With ωB97X-D3(BJ), we obtain for gaseous HfCl3(NH3)⁺ (singlet, cation of: amminetrichlorohafnium) a Hf Hirshfeld charge of 0.81 e, a partial charge per Cl atom (Hirshfeld) of -0.09 e and a Hirshfeld partial charge of the ammonia ligand of 0.44 e.

Calculations on gaseous HfEt(NMe2)3 (name: tris(dimethylamido)(ethyl)hafnium) with ωB97X-D3(BJ) yield a Hf Hirshfeld charge of 0.68 e, a total Hirshfeld charge of the C₂H₅ ligand of -0.24 e and a net Hirshfeld charge of each dimethylamido group of -0.15 e.

Calculations on gaseous Hf(OtBu)2 (name: bis(tert-butoxo)hafnium) with ωB97X-D3(BJ) yield a Hf Hirshfeld charge of 0.37 e and a Hirshfeld charge on each tert-butoxo ligand of -0.18 e.

With ωB97X-D3(BJ), we obtain for gaseous HfCl3(NH2) (name: amidotrichlorohafnium) a Hf Hirshfeld charge of 0.69 e, a partial charge per Cl atom (Hirshfeld) of -0.19 e and a q_Hirshfeld(NH2 ligand) of -0.11 e.

Calculations on gaseous HfF4(NMe3)⁻ (doublet, anion of: tetrafluoro(trimethylamine)hafnium) with ωB97X-D3(BJ) (remark: the ion is at best metastable) yield a Hf Hirshfeld charge of 0.32 e, a partial charge per F atom (Hirshfeld) of -0.34 e, a Hirshfeld charge on the trimethylamine ligand of 0.05 e, a Hirshfeld ρs(Hf) of 0.92, an unpaired spin population on each fluorine from Hirshfeld analysis of 0.01 and a Hirshfeld spin population on the trimethylamine ligand of 0.05.

Calculations on gaseous Hf(OMe)2 (name: dimethoxohafnium) with ωB97X-D3(BJ) yield a Hf Hirshfeld charge of 0.43 e and a Hirshfeld fragment charge of each methoxido ligand of -0.22 e.

With ωB97X-D3(BJ), we obtain for gaseous HfCl4(py) (name: tetrachloro(pyridine)hafnium) a Hf Hirshfeld charge of 0.59 e, a least positive Hirshfeld charge at a single Cl center of -0.22 e, a highest Hirshfeld charge on any Cl atom of -0.20 e and a Hirshfeld charge on the pyridine ligand of 0.25 e.

Calculations on gaseous HfCp(OH) (name: (cyclopentadienyl)(hydroxo)hafnium) with ωB97X-D3(BJ) yield a Hf Hirshfeld charge of 0.33 e, a Hirshfeld (stockholder) charge of coordinated cyclopentadienyl of -0.11 e and an OH group charge (Hirshfeld) of -0.23 e.

Calculations on gaseous HfCp(NH2)3⁺ (doublet, cation of: triamido(cyclopentadienyl)hafnium) with ωB97X-D3(BJ) yield a Hf Hirshfeld charge of 0.75 e, a Hirshfeld (stockholder) charge of coordinated cyclopentadienyl of 0.17 e, a min. Hirshfeld charge, single NH2 ligand of -0.10 e, a highest Hirshfeld charge on an NH2 ligand of 0.09 e, a Hirshfeld ρs(Hf) of -0.04 and a sum of Hirshfeld atomic spin populations over the Cp ligand of 0.01.

Calculations on gaseous Hf(vinyl)(OMe)3⁻ (doublet, anion of: trimethoxo(vinyl)hafnium) with ωB97X-D3(BJ) (remark: the ion is at best metastable) yield a Hf Hirshfeld charge of 0.46 e, a net Hirshfeld charge of the vinyl fragment of -0.38 e, a minimum q_Hirshfeld among the OMe ligands of -0.36 e, a highest Hirshfeld charge on a methoxy ligand of -0.33 e, a Hirshfeld ρs(Hf) of 0.74 and a Hirshfeld spin population on the ethenyl ligand of 0.05.

Calculations on gaseous HfEt⁺ (singlet, rearranged, cation of: ethylhafnium) with ωB97X-D3(BJ) yield a Hf Hirshfeld charge of 0.90 e.

Calculations on gaseous HfCl3(StBu)⁻ (doublet, anion of: (tert-butanethiolato)trichlorohafnium) with ωB97X-D3(BJ) yield a Hf Hirshfeld charge of 0.35 e, a partial charge per Cl atom (Hirshfeld) of -0.32 e, a Hirshfeld charge on the tert-butanethiolato ligand of -0.38 e, a Hirshfeld ρs(Hf) of 0.76, a lowest Hirshfeld spin population (Nα − Nβ) on one Cl atom of 0.03 and a highest Hirshfeld-partitioned spin population at a single Cl center of 0.04.

Calculations on gaseous HfF(NMe2)3 (name: tris(dimethylamido)fluorohafnium) with ωB97X-D3(BJ) yield a Hf Hirshfeld charge of 0.73 e, a F Hirshfeld charge of -0.32 e and a net Hirshfeld charge of each dimethylamido group of -0.14 e.

With ωB97X-D3(BJ), we obtain for gaseous Hf(OMe)4(OH2)⁺ (doublet, cation of: aquatetramethoxohafnium) a Hf Hirshfeld charge of 0.85 e, a minimum q_Hirshfeld among the OMe ligands of -0.15 e, a highest Hirshfeld charge on a methoxy ligand of 0.30 e, a Hirshfeld charge on the aqua ligand of 0.32 e, a Hirshfeld ρs(Hf) of 0.00 and a min Hirshfeld ρ_spin(OMe) over individual ligands of 0.00.

Calculations on gaseous HfCl2(NEtMe)⁻ (singlet, anion of: dichloro(ethylmethylamido)hafnium) with ωB97X-D3(BJ) yield a Hf Hirshfeld charge of 0.04 e, a partial charge per Cl atom (Hirshfeld) of -0.35 e and a Hirshfeld charge of the ethylmethylamido group of -0.33 e.

With ωB97X-D3(BJ), we obtain for gaseous Hf(NMe2)(OEt)⁻ (doublet, anion of: (dimethylamido)(ethoxo)hafnium) (remark: more diffuse functions might bind the anion more) a Hf Hirshfeld charge of -0.20 e, a dimethylamido ligand charge (Hirshfeld) of -0.42 e, a net Hirshfeld charge on the ethoxide ligand of -0.38 e, a Hirshfeld ρs(Hf) of 0.97, a Hirshfeld spin population on the dimethylamido ligand of 0.03 and a Hirshfeld spin population of the ethoxide ligand of 0.01.

Calculations on gaseous HfCl3I⁺ (doublet, cation of: trichloroiodohafnium) with ωB97X-D3(BJ) yield a Hf Hirshfeld charge of 0.73 e, a least positive Hirshfeld charge at a single Cl center of -0.07 e, a highest Hirshfeld charge on any Cl atom of -0.05 e, an I Hirshfeld charge of 0.47 e, a Hirshfeld ρs(Hf) of 0.01 and a lowest Hirshfeld spin population (Nα − Nβ) on one Cl atom of 0.00.

Calculations on gaseous Hf(SH)⁺ (singlet, cation of: (sulfanyl)hafnium) with ωB97X-D3(BJ) yield a Hf Hirshfeld charge of 0.92 e and a hydrosulphide ligand charge (Hirshfeld) of 0.08 e.

Calculations on gaseous HfCpCl2⁻ (singlet, anion of: dichloro(cyclopentadienyl)hafnium) with ωB97X-D3(BJ) (remark: a ground state's spin is unsure) yield a Hf Hirshfeld charge of 0.18 e, a Hirshfeld (stockholder) charge of coordinated cyclopentadienyl of -0.49 e and a partial charge per Cl atom (Hirshfeld) of -0.34 e.

With ωB97X-D3(BJ), we obtain for gaseous Hf(MeCp)Me(OMe) (name: methoxo(methyl)(methylcyclopentadienyl)hafnium) a Hf Hirshfeld charge of 0.53 e, a net Hirshfeld charge on the C₅H₄Me ligand of -0.07 e, a methyl ligand Hirshfeld charge q(Me) of -0.25 e, a total Hirshfeld charge of the OCH₃ ligand of -0.21 e, a Hirshfeld ρs(Hf) of 0.82 and a sum of Hirshfeld atomic spin populations over the methylcyclopentadienyl (MeCp) ligand of 0.14.

Calculations on gaseous HfCl3(OSiMe3)⁻ (doublet, anion of: trichloro(trimethylsiloxo)hafnium) with ωB97X-D3(BJ) yield a Hf Hirshfeld charge of 0.43 e, a least positive Hirshfeld charge at a single Cl center of -0.36 e, a highest Hirshfeld charge on any Cl atom of -0.32 e, a Hirshfeld charge on the trimethylsiloxo ligand of -0.40 e, a Hirshfeld ρs(Hf) of 0.85 and an unpaired spin population on each chlorine from Hirshfeld analysis of 0.04.

With ωB97X-D3(BJ), we obtain for gaseous HfCp2Br⁻ (singlet, anion of: bromobis(cyclopentadienyl)hafnium) a Hf Hirshfeld charge of 0.28 e, a Hirshfeld fragment charge of each Cp of -0.46 e and a Br Hirshfeld charge of -0.36 e.

With ωB97X-D3(BJ), we obtain for gaseous Hf(vinyl)(OMe)3⁺ (doublet, cation of: trimethoxo(vinyl)hafnium) a Hf Hirshfeld charge of 0.92 e, a net Hirshfeld charge of the vinyl fragment of 0.42 e, a Hirshfeld fragment charge of each methoxido ligand of -0.12 e, a Hirshfeld ρs(Hf) of 0.08, a Hirshfeld spin population on the ethenyl ligand of 0.89 and a Hirshfeld spin population per methoxide ligand of 0.01.

Calculations on gaseous Hf(NHMe)(OMe)3⁻ (doublet, anion of: trimethoxo(methylamido)hafnium) with ωB97X-D3(BJ) (remark: the ion is at best metastable) yield a Hf Hirshfeld charge of 0.43 e, a Hirshfeld charge on the methylamido ligand of -0.31 e, a minimum q_Hirshfeld among the OMe ligands of -0.40 e, a highest Hirshfeld charge on a methoxy ligand of -0.35 e, a Hirshfeld ρs(Hf) of 0.73 and a Hirshfeld spin population on the methylamido ligand of 0.03.

With ωB97X-D3(BJ), we obtain for gaseous Hf(tBu)Cl3⁺ (doublet, cation of: (tert-butyl)trichlorohafnium) a Hf Hirshfeld charge of 0.69 e, a Hirshfeld partial charge of the t-Bu group of 0.60 e, a partial charge per Cl atom (Hirshfeld) of -0.10 e, a Hirshfeld ρs(Hf) of 0.17, a Hirshfeld spin population on the tert-butyl ligand of 0.80 and a lowest Hirshfeld spin population (Nα − Nβ) on one Cl atom of 0.00.

With ωB97X-D3(BJ), we obtain for gaseous HfCl(NMe2)⁻ (doublet, anion of: chloro(dimethylamido)hafnium) a Hf Hirshfeld charge of -0.18 e, a Cl Hirshfeld charge of -0.40 e, a dimethylamido ligand charge (Hirshfeld) of -0.42 e, a Hirshfeld ρs(Hf) of 0.97, a Hirshfeld ρs(Cl) of 0.01 and a Hirshfeld spin population on the dimethylamido ligand of 0.02.

With ωB97X-D3(BJ), we obtain for gaseous HfF2Cl2 (name: dichlorodifluorohafnium) a Hf Hirshfeld charge of 0.86 e, a partial charge per F atom (Hirshfeld) of -0.25 e and a partial charge per Cl atom (Hirshfeld) of -0.18 e.

With ωB97X-D3(BJ), we obtain for gaseous Hf(SH)⁻ (singlet, rearranged, anion of: (sulfanyl)hafnium) a Hf Hirshfeld charge of -0.11 e.

With ωB97X-D3(BJ), we obtain for gaseous Hf(NH2)(NMe2)2⁺ (singlet, cation of: amidobis(dimethylamido)hafnium) a Hf Hirshfeld charge of 1.01 e, a q_Hirshfeld(NH2 ligand) of -0.09 e and a net Hirshfeld charge of each dimethylamido group of 0.04 e.

With ωB97X-D3(BJ), we obtain for gaseous HfI(NMe2)⁻ (doublet, anion of: (dimethylamido)iodohafnium) a Hf Hirshfeld charge of -0.17 e, an I Hirshfeld charge of -0.43 e, a dimethylamido ligand charge (Hirshfeld) of -0.40 e, a Hirshfeld ρs(Hf) of 0.97, a Hirshfeld ρs(I) of 0.01 and a Hirshfeld spin population on the dimethylamido ligand of 0.02.

Calculations on gaseous Hf(SH)3⁻ (singlet, rearranged, anion of: tris(sulfanyl)hafnium) with ωB97X-D3(BJ) yield a Hf Hirshfeld charge of 0.36 e.

Calculations on gaseous HfHF⁺ (doublet, cation of: fluorohydridohafnium) with ωB97X-D3(BJ) yield a Hf Hirshfeld charge of 1.25 e, a H Hirshfeld charge of -0.09 e, a F Hirshfeld charge of -0.16 e, a Hirshfeld ρs(Hf) of 0.98, a Hirshfeld ρs(H) of 0.01 and a Hirshfeld ρs(F) of 0.01.